Computed values

## reaction Ni(PF3)4* → Ni(PF3)3* + PF3* on Ni/Si-terminated NiSi(111) precovered with 2.6 N(CH3)2 per nm², slab cell with a surface area of 1.54 nm²
harmonic transition-state theory on r²SCAN+rVV10//rev-vdW-DF2 results
remark: the same calculation in rev-vdW-DF2 missed its lab check on clean surfaces' barriers; no saddle was found on the path; may be too fast, as any rise to the separated fragments isn't counted
log10(kf/s⁻¹) at 200 °C: 0.3
log10(kf/s⁻¹) at 300 °C: 2.9
log10(kf/s⁻¹) at 400 °C: 4.6
log₁₀ of the reaction probability per gas-surface collision at 300 °C, without blocking by the layer: -9.5

## amorphous multicomponent oxide with In, Ga and Zn cations in a mole ratio of 2:3:1, O atom (bonded to 2 In, 1 Ga and 1 Zn; 2.76 Å from the defect) at an O vacancy with one H 6.0 Å away (charge -1; as H on metal; the missing O was bonded to 1 In and 2 Ga; the metals nearest to the vacant site are In at 2.0 Å, Zn at 2.3 Å, Ga at 2.5 Å, Ga at 3.0 Å and In at 3.1 Å)
LAK on r²SCAN geometries results
remark: such values missed their lab check; a learned potential made the glass; it may ionize in a larger cell; metals trap two of the electrons, and in HSE06 such forms are almost never as stable as charge +1
¹⁷O quadrupole coupling constant (C_Q): 3.02 MHz

## Cu(100) (clean surface), N atom (in N2; bonded to N) of reacted N2O (split into N2 (on Cu) and O (on Cu)), surface concentration Γ = 0.99 nm⁻²
RPBE ΔSCF on r²SCAN+rVV10 geometries results
remark: other products may be lower
N 1s core-level binding energy relative to EF (calibrated against one experimental peak): 399.48 eV

## α-AlF3(01-12) at the hexacoordinated surface site, ligand transfer F* + HCl → Cl* + HF, which hands Cl to a top Al atom (originally bonded to 6 F), 1.92 nm² slab cell
HSE06-D3(BJ)//r²SCAN+rVV10 results
remark: r2SCAN+rVV10 missed its lab check on barriers; a higher saddle may lie on the way; a lower path may exist; a more strongly bound state lies off this path; the barrier may be largely the molecule's release from another site; the saddle may be that of another motion
overall activation energy with desorption included, taken as the largest climb from any state to a later one: 1.39 eV

## rutile-type TiO2 with 1 La on the Ti sublattice and 1 Cl on the O sublattice per 16-formula-unit cell, space group Cm, lowest-energy configuration sampled, fully relaxed at zero pressure
r²SCAN+rVV10 results
remark: not checked against measurements; the rutile cell can't hold a distortion that may lower it; its symmetry isn't settled
O-projected weight of the valence band edge: 0.93
Cl-projected weight of the valence band edge: 0.05
Ti character of the CBM: 0.94
O character of the CBM: 0.06

## A-type La2O3, nickel-on-lanthanum substitution (Ni(La)), charge 0, spin 3/2, about C3v symmetry, nucleus: Ni with 4 O at 1.86 to 1.94 Å, part of the defect and with the most spin
r²SCAN on HSE06 geometries results
remark: transition-metal guests' couplings missed their lab check; much of the isotropic part may be the PAW potential's error; the orbital term is left out, and may be large
isotropic ⁶¹Ni hyperfine interaction: 43.9 MHz

## Ru (space group P6_3/mmc, no. 194), randomly distributed substitutional S on Ru sites, 3.1 defects per 100 lattice sites
PBEsol results
minimum interatomic distance r_min for S-S pairs: 3.13 Å
shortest S–Ru distance: 2.28 Å
minimum interatomic distance r_min for Ru-Ru pairs: 2.55 Å

## one carbon atom introduced into the amorphous Ti42C17N41 structure, one simulation cell, top saddle of the lowest-energy percolating diffusion path, with N at 1.37 Å and Ti at 2.12, 2.16, 2.68 Å, ZPE neglected
RPBE on rescaled r²SCAN geometries results
remark: not checked against measurements; a most stable site has a host atom moved to another place, and a lower one may have been missed; one hop may have a higher saddle; an unconverged hop may be higher; exchange with the host's own atoms wasn't searched, and may be easier; for H in metallic glasses such barriers are mostly above the measured ones; a learned potential made the glass
Ea,diff: 2.42 eV

## Ru36Al24C40 (amorphous), melted and then quenched
r²SCAN on PBEsol geometries results
remark: some light atoms bonded to each other; not fully relaxed; a learned potential made the glass
approximate Ru contribution to the projected density of states at the Fermi level: 86 %
approximate Al contribution to the projected density of states at the Fermi level: 3 %
approximate C contribution to the projected density of states at the Fermi level: 11 %

## Al3Zr (space group I4/mmm, no. 139), oxygen–vacancy complex (O(i)–V(Al)), V_Al on Wyckoff 4e, D0_23-type
r2SCAN results
remark: not checked against measurements
formation energy relative to the most stable O site in the extreme Al-rich limit, where a native defect has zero formation energy: 2.50 eV
formation energy relative to the most stable O site in the extreme Zr-rich limit, where a native defect has zero formation energy: 0.79 eV
formation energy relative to the most stable O site, at the midpoint of the chemical potential range: 1.26 eV

## bare (001) face of GaAs with the β-type centered (4×4) reconstruction, neutral O atom on As's site, in-plane supercell area 1.28 nm²
HSE06-D3(BJ)//r²SCAN+rVV10 results
remark: r2SCAN+rVV10 missed its lab check; includes a rearrangement of the surface
segregation energy from the eighth atomic layer to the fourth atomic layer (negative if favourable): -0.68 eV

## diamond cubic Si (space group Fd-3m, no. 227), aluminum–carbon complex (Al(Si)–C(i)), total spin moment of 0 μB in the +1 charge state and 1 μB in the 0 charge state, with a metastable structure in the +1 charge state
HSE06 results
remark: the same atoms are lower as another defect; one charge would lose its carrier to a band
offset ΔQ of the potential energy curve minima for charge states +1 and 0: 1.35 amu^½ Å
maximum atomic displacement between charge states +1 and 0: 0.16 Å

## reaction Ti(N(CH3)2)Cp(NH)* + H* → TiCp(NH)* + HN(CH3)2* on N/Ti-terminated TiN(100)
optB88-vdW//rev-vdW-DF2 results
remark: the same calculation in rev-vdW-DF2 missed its lab check; the saddle is only one stage's, and another may be higher; DFT didn't follow the whole path
reaction barrier referenced to the separately adsorbed reactants: 1.60 eV

## As-terminated In0.5Ga0.5As(001)/Al2O3 heterostructure, Al atom (bonded to 1 F at 1.74 Å, 4 O at 1.91 to 2.19 Å and 1 As at 2.66 Å; bonded to the added F; 1.2 Å into the amorphous Al2O3 from the interface) at an As dangling bond (backed by one Al, one Ga and one In) with added F (charge -1; spin moment 1 μB; 0.3 Å into the In0.5Ga0.5As from the interface) in a stack
r²SCAN ΔSCF on HSE06 geometries results
remark: atoms' shifts narrowly missed their lab check; one small model of the interface; the alloy is an ordered stand-in; the mean of any spin-split line; the passivant doesn't stay bonded at the defect; the defect has rebonded away from its first site; the frozen core made Al's shifts 12% off in test molecules
Al 2p binding energy shift relative to the average inside the defect-free amorphous Al2O3: -0.99 eV

## bare Al(100), one impact of a neutral 25 eV Ar atom, incident along the normal, aimed at a point 0.1 Å from the highest Al atom, on a line that passes 0.10 Å from Al at the top and 1.90 Å from Al 2.1 Å below the top, slab at 0 K, depths below the host's highest atom, negative above it
r²SCAN molecular dynamics results
remark: one trajectory, not a mean
ΔPE at 311.4 fs: 5.35 eV

## Pd(111) (clean surface), Hf atom (bonded to 3 N and 5 C) of intact adsorbed HfCp(NMe2)3, surface concentration Γ = 0.95 nm⁻²
PBEsol ΔSCF on r²SCAN+rVV10 geometries results
remark: its lab check passed, but had no case like this; its calibration, in a metal, may not carry over; less sure for a transition metal in a compound
Hf 4f7/2 core-level binding energy relative to EF (calibrated against one experimental peak): 15.74 eV

## Ge(001)-(2×1) with all other surface sites capped by H, reaction SiH2Cl2(g) → SiH2Cl* + Cl* (dissociative adsorption; SiH2Cl goes to the Ge atom and Cl to the Sn atom) at neighbouring atoms of two dimers in one row (bare Ge and bare Sn), in-plane supercell area 2.56 nm²
HSE06-D3(BJ)//r²SCAN+rVV10 results
remark: not checked against measurements
energy of adsorption before reaction, with negative values for bound states: -0.67 eV
energy of the product relative to the separated reactants: -1.87 eV

## SiH3F adsorbed on Si-terminated HfSi(210) (axes b < c < a)
r²SCAN+rVV10//rev-vdW-DF2 results
remark: the same calculation in rev-vdW-DF2 missed its lab check
adsorption energy (negative values indicate binding): -1.54 eV
formation energy taking HF(g), SiH4(g) and H2(g) as reference states: -2.70 eV

## WC (space group P-6m2, no. 187), self-supporting film (orientation (10-10), thickness 3.03 nm), 24 atomic layers thick, inequivalent surfaces, C termination on top
PBEsol on rescaled r²SCAN geometries results
remark: functionals differ widely on its moments
highest atom-resolved magnetic moment: 0.00 μ_B

## Hf0.5Zr0.5O2/SiO2 on Si(001), O atom (bonded to 3 Si at 1.75 to 1.86 Å; 4.3 Å from the defect's centre; 0.1 Å into the amorphous SiO2 from the Si/SiO2 interface at the channel's lower face) at an O vacancy (charge +2; 1.7 Å into the amorphous SiO2 from the SiO2/Hf0.5Zr0.5O2 interface nearest the channel's lower face) in a stack
PBEsol ΔSCF on HSE06 geometries results
remark: atoms' shifts narrowly missed their lab check; one small model of the interface
EB(O 1s) − mean EB(O 1s, interior of defect-free a-SiO2 on the upper channel face): 0.97 eV
ΔEIS(O 1s) relative to the mean line in defect-free amorphous SiO2 on the channel's upper face: 2.17 eV
final-state ΔEB of O 1s relative to the mean line in amorphous SiO2 on the channel's upper surface without the defect: -1.20 eV

## the aqueous cleavage of the Si-O bond of Si(OSiH3)F2-OSiH3 (a cluster model of SiO2) by acid hydrolysis with H3O⁺, no further explicit waters, etchant at 1 mol/L, associative path
ωB97M-V/C-PCM//B3LYP-D4 results
remark: this method missed its lab check; with so few waters the barrier may be far off
ΔG‡ at 25 °C (maximum rise in G from the reactants or any prior minimum): 86.0 kJ/mol
log10 of the per-bond transition state theory rate in s⁻¹ at 25 °C in 1 M etchant: -2.3

## MoCp(CO)2(NO) adsorbed on Mo(110) precovered with 4.6 NH per nm², slab cell with a surface area of 1.75 nm²
optB88-vdW//rev-vdW-DF2 results
remark: the same calculation in rev-vdW-DF2 missed its lab check on clean surfaces; an adsorbed state may be short-lived; it may split as it lands
shift in adsorption energy vs. the clean surface (positive if weaker): 0.75 eV

## CH3NCH* → CH3N* + CH* on Si/Ti-terminated Ti5Si3(0001)
optB88-vdW//rev-vdW-DF2 results
remark: the same calculation in rev-vdW-DF2 missed its lab check; the program warned about an electronic state
transition-state energy relative to the adsorbed reactant: 1.05 eV

## Nb adatom on single-layer 1T-SnS2
HSE06+D3(BJ)//r²SCAN+rVV10 results
remark: the same calculation in r2SCAN+rVV10 missed its lab check on metal adatoms
energy change on adsorbing an isolated atom on the surface (negative if bound): -5.889 eV

## H_i near the Si3N4/Al0.25Ga0.75N interface, both polar faces of Al0.25Ga0.75N, 5.7 Å deep in a-Si3N4 from interface 2 with the (000-1) N face of Al0.25Ga0.75N, coordination 1 N (q = +1), 1 Si (q = -1)
r2SCAN results
remark: one site in one model; one charge is only metastable; its rebonding leaves an atom further out short of a bond; the defect moves or rebonds away from this site; the H stays a proton, with its electrons on the stack's own atoms; its depth differs with its charge; the same calculation in HSE06 missed its lab check
0/-1 trap level above the Al0.25Ga0.75N valence band edge: 0.29 eV

## gaseous TiF4, name: titanium tetrafluoride
binary-encounter-Bethe (BEB) theory on G0W0 levels//ωB97X-D3(BJ) results
remark: not checked against measurements
k_ion (Maxwellian electrons, kBT = 2 eV): 1.5e-17 m³/s
k_ion (Maxwellian electrons, kBT = 3 eV): 2.9e-16 m³/s
k_ion (Maxwellian electrons, kBT = 5 eV): 3.7e-15 m³/s
k_ion (Maxwellian electrons, kBT = 10 eV): 3.1e-14 m³/s

## HfZrO4 (space group Pc), La on Zr's site next to N on O's site, polar orthorhombic phase, Hf and Zr in alternate (001) planes, charge +1, spin 1/2, on the O site with 2 Hf and 2 Zr at a mean 2.19 Å, about C1 symmetry, nucleus: O with 1 N at 1.35 Å, 1 Zr at 2.25 Å and 2 Hf at 2.33 to 2.45 Å, 1.35 Å from the atom with the most spin
HSE06 results
¹⁷O A-tensor eigenvalue of smallest magnitude: 12.8 MHz
principal component of A(¹⁷O) with the second-largest magnitude: 16.3 MHz
largest-magnitude principal value of the ¹⁷O hyperfine tensor: -104 MHz
core correction A1c to the ¹⁷O Fermi-contact hyperfine coupling: 32.4 MHz

## adsorbate-free NiAl(110), ordered monolayer of the alkyne C14H26 (R-C≡CH → RCC* + ½ H2, R = dodecyl), 4.33 × 10¹⁴ molecules/cm², 1 per cell
rev-vdW-DF2 results
remark: not checked against measurements
reaction energy per molecule relative to the uncoated surface and gas-phase molecules (negative = favorable): -2.22 eV
ΔE_rxn per unit area (vs uncoated surface + gas, negative if exothermic): -9.6 eV/nm²
bare-substrate work function: 4.95 eV

## α-cristobalite SiO2(101) terminated by 4.9 non-geminal single silanol groups per nm², reaction O-Fe(iPr-amd)* + H2 → O-FeH* + HiPr-amd (co-reactant's ligand exchange; following O-H* + Fe(iPr-amd)2 → O-Fe(iPr-amd)* + HiPr-amd; the grafted Fe is bonded to one O and one OH of the surface; iPr-amd = N,N'-diisopropylacetamidinato), in-plane supercell area 1.63 nm²
HSE06-D3(BJ)//r²SCAN+rVV10 results
remark: not checked against measurements
energy of adsorption before reaction, with negative values for bound states: -0.10 eV
energy change on going from the separated reactants to the separated products: 1.37 eV
energy of reaction from isolated reactants to adsorbed products, before any product desorbs: -0.31 eV
energy needed to release the adsorbed product into the gas phase: 1.68 eV

## clean (2×2)-reconstructed GaN(000-1) with gallium adatoms, neutral As atom on N's site, in-plane supercell area 1.05 nm²
r²SCAN+rVV10 results
mean length of the As atom's bonds to the host (in the top atomic layer (a site that bears an adatom)): 2.46 Å
d̄(As–host), top layer, threefold site: 2.36 Å
mean distance from As in the third atomic layer to its bonded host neighbours: 2.34 Å
mean length of the As atom's bonds to the host in the fifth atomic layer: 2.26 Å

## the gas-phase dissociative electron attachment e⁻ + Sb(NCO)3 → Sb(NCO)2⁻ + NCO
PBE0-D3(BJ)//ωB97X-D3(BJ) results
remark: not checked against measurements
thermochemical threshold at 0 K: 1.34 eV

## yttrium-doped tetragonal ZrO2 (space group P42/nmc) with Y on 12.5% of its cation sites and compensating vacancies on 3.12% of its O sites, polar-phase (001) in-plane lattice, ε∥ = -2%, this phase in its lowest-energy epitaxial orientation, single quasirandom Zr28Y4O62 supercell
LDA results
remark: not checked against measurements
smallest pseudocubic lattice constant: 4.955 Å
intermediate-length cell edge in the pseudocubic setting: 5.106 Å
longest pseudocubic lattice constant: 5.115 Å